First-principles data

crystal & symmetry & case & method & remark & result \\
\hline
SiGe3 & P-6m2, No. 187 & neutral vacant Ge site (VGe) (site 1 of 3), in the silicon-rich limit, using a cell of 32 atoms & PBEsol & doubtful & defect formation energy 2.23 eV \\
ZrSnS2TeSe & - & freestanding sheet & PBE & doubtful: it includes the strain energy of another functional's geometry & alloy formation energy referenced to the corresponding ZrSnS2Se2 and ZrSnS2Te2 sheets 5.692 meV/atom \\
VS2 & P-3m1, No. 164 & - & LDA & - & volume per atom 15.4 Å³ per atom \\
GeSi5N8 & I-4, No. 82 & neutral vacant Si site (VSi) (site 2 of 2), cell size N_atoms = 56 & r2SCAN & - & total magnetic moment per cell 4 Bohr magnetons; largest local magnetic moment (spin contribution) 0.452 Bohr magnetons \\
Ruddlesden–Popper Sr3Ti2O7 & I4/mmm, No. 139 & Ta atom occupying a Ti lattice site (TaTi), 1 in every 4 substituted & PBEsol & doubtful & total magnetic moment per cell 0.022 Bohr magnetons; largest local magnetic moment (spin contribution) 0.138 Bohr magnetons \\
rock-salt YN & Fm-3m & (001) surface, 12.1 Å film & PBEsol & - & average distance from each atom to its closest neighbor 2.353 angstrom; height difference between the highest and lowest nuclei in the film 9.588 angstrom; minimum nearest-neighbour distance 2.324 angstrom \\
InGa2Al2N5 & Cm, No. 8 & neutral vacant N site (VN) (next to 3 Ga and 1 In), supercell size: 30 atoms, reference: pure elements & r2SCAN & - & defect formation energy 3.55 eV \\
Y2TaNbO8 & C222 & - & SevenNet-l3i5 (machine-learned potential) & - & volume per atom 15.2 Å³ per atom \\
PbGeCTe & R3m, No. 160 & freestanding sheet, 2 layers thick & rev-vdW-DF2 & - & average distance from each atom to its closest neighbor 2.289 angstrom; thickness excluding van der Waals radii 14.82 angstrom; average interlayer spacing 9.106 angstrom \\
HfTiO4 (001) & P2/c, No. 13 & thickness t = 10.2 Å & HSE06 & - & EA 3.40 eV \\
delta′-NbN (10-10) & P63/mmc, No. 194 & thickness t = 10.2 Å & PBE & doubtful: it includes the strain energy of another functional's geometry & surface energy per unit area 2.34 J m⁻² \\
AlGa5P6 (010) & Cm, No. 8 & thickness t = 5.8 Å & revPBE+D3(BJ) & - & computed minimum direct band gap 0.651 eV \\
Ga3Al2InN3P3 & P31m & neutral N vacancy, 36-atom cell, from the pure elements & LDA & doubtful: it includes the strain energy of another functional's geometry & defect formation energy 3.04 eV \\
Hf2InC MAX phase & P63/mmc & - & r2SCAN & - & DOS within ~0.4 eV of E_F 0.250 states/eV per atom \\
Ba2TiPbO6 & P4mm, No. 99 & neutral vacant Ba site (VBa), cell size N_atoms = 30 & r²SCAN+rVV10 & - & total magnetic moment per cell 0.000 Bohr magnetons; largest local magnetic moment (spin contribution) 0.619 Bohr magnetons \\
Y3AlF12 & Im-3m, No. 229 & - & PBE & - & formation energy per atom -4.00 eV atom⁻¹ \\